Simulation summary

| Crystal | System | Method | Remark | Result |
|---|---|---|---|---|
| surface reaction SiHOH_ads → SiOH_ads + H_ads on single-crystal Ru(10-11) | - | rev-vdW-DF2 | not checked against measurements | reaction energy for separately adsorbed reactants and products -0.88 eV |
| dissociation step *CHC → *CH + *C on the (111) facet of Mo | - | RPBE//rev-vdW-DF2 | not checked against measurements | reaction energy for separately adsorbed reactants and products 0.44 eV |
| amorphous SiO2 with 4.1 OH per nm² | reaction WF6 → WF5* + F* at a full inhibitor layer of bis(dimethylamino)dimethylsilane (bound by SiMe2(NMe2)2 + H* → SiC4H12N* + C2H7N; 2.1 per nm²), 1.45 nm² cell | optB88-vdW//r2SCAN+rVV10 | not checked against measurements; a product has no bond to the surface, and might desorb; a surface atom is drawn up, over an unknown barrier; one patch of a glass that a learned potential made; the slab has a lower form | ΔE_rxn (separated reactants → adsorbed products) -0.77 eV |
| the reaction SiF2I2* → SiF2I* + I* on Ni/Si-terminated NiSi(111) | - | optB88-vdW//rev-vdW-DF2 | not checked against measurements | reaction energy for separately adsorbed reactants and products -1.61 eV |
| reaction Ti(cyclo[CCHCHCHCH])(CH3)2(Cp)* → Ti(CH3)2(Cp)* + cyclo[CCHCHCHCH]* on Si-terminated C54-TiSi2(111) | - | optB88-vdW//rev-vdW-DF2 | this method puts whole depositions too far uphill; the surface itself rearranges | reaction energy for separately adsorbed reactants and products 0.35 eV |
| reaction RhO(MeCp)* → RhO* + (MeCp)* on Rh(211) | - | rev-vdW-DF2 | this method puts whole depositions too far uphill | reaction energy for separately adsorbed reactants and products -0.54 eV |
| *CH3CO → *CH3C + *O on RuAl(100) (Al-terminated) | - | RPBE//rev-vdW-DF2 | not checked against measurements | reaction energy for separately adsorbed reactants and products 0.40 eV |
| amorphous Si3N4 film surface with NH2 and NH site densities of 4.3 and 4.3 nm⁻², respectively | reaction [C7H5O2]* + HfCl4 → Cl* + [C7H5O2]HfCl3 at a full inhibitor layer of benzoic acid (bound by PhCOOH + NH2* → C7H5O2* + NH3; 4.3 per nm²), 1.16 nm² supercell | rev-vdW-DF2//r2SCAN+rVV10 | not checked against measurements; its edge-sharing tetrahedra may be unusually reactive; one patch of a glass that a learned potential made; the slab has a lower form | ΔE_rxn (separated reactants → adsorbed products) 0.83 eV; reaction energy from the separated reactants to the separated products 0.27 eV |
| CH3N(CH)CH2_ad → CH3N(C)CH2_ad + H_ad on δ-Ni2Si (100) (Ni-terminated, axes b < a < c) | - | optB88-vdW//rev-vdW-DF2 | not checked against measurements | reaction energy for separately adsorbed reactants and products 0.68 eV |
| clean Si(001)-(2×1) surface | reaction GeH4(g) → GeH3* + H* (dissociative adsorption; GeH3 goes to the Ge atom and H to the Si atom) at neighbouring atoms of two dimers in one row (bare Si and bare Ge), 2.36 nm² surface cell | r2SCAN+rVV10 | not checked against measurements; a state with two lone dangling bonds may have a lower, spin-polarized form | E_rxn (product vs. separated reactants) -1.95 eV |
| amorphous HfO2 with 6.7 OH per nm² | reaction O-H* + Hf(NMe2)4 → O-Hf(NMe2)3* + HNMe2 (Hf(NMe2)4 = tetrakis(dimethylamido)hafnium) at a full inhibitor layer of aniline (bound by aniline + OH* → C6H6N* + H2O; 4.2 per nm²), 1.19 nm² cell | optB88-vdW//r2SCAN+rVV10 | not checked against measurements; a surface atom is drawn up, over an unknown barrier; one patch of a glass that a learned potential made | ΔE_rxn (separated reactants → adsorbed products) -0.31 eV; reaction energy from the separated reactants to the separated products 0.16 eV |
| elementary step cyclo[CH2CHCHCHCHCHCHCH]* ⟶ cyclo[CCHCH2CHCHCHCHCH]* + H* on the Al-terminated (001) facet of θ-phase CuAl2 | - | RPBE//rev-vdW-DF2 | not checked against measurements | reaction energy for separately adsorbed reactants and products 0.46 eV |
| La2Si2O7 in non-crystalline form | reaction La-O + H2O → La-OH + H-O of one molecule with one La-O bond, at a representative 2.64 Å La–O bond, with the attacked La coordinated by 8 O, and the leaving O by 1 Si and 3 La at 94°, 98° and 113° to that bond | r2SCAN on r2SCAN+rVV10 geometries | the same calculation in r2SCAN+rVV10 missed its lab check on reaction energies; a learned potential made the glass; other bonds change too; the search is unsure in glasses with a metal; the attacked bond doesn't fully break | energy of the product minus that of the free molecule plus the empty glass -0.04 eV |
| reaction SiC* → C* + Si* on Si-terminated PtSi(011) (axes b < a < c) | - | r2SCAN+rVV10//rev-vdW-DF2 | not checked against measurements | reaction energy for separately adsorbed reactants and products 0.63 eV |